V2W6Mo (P-3m1) by DFT (r2SCAN) => density of states at the Fermi level with spin-orbit coupling 0.38 per eV per atom
Ti2PdAl (P4/mmm) by DFT (r2SCAN) => bare intraband plasma frequency ħω_p 4.39 eV, lowest of the three principal unscreened plasma energies 3.51 eV, lowest plasmon excitation energy 15.53 eV, plasmonic quality factor −ε1/ε2 at 633 nm 0.12, αs (opaque sample) 41 %, visible light transmittance of a 10 nm film 30 %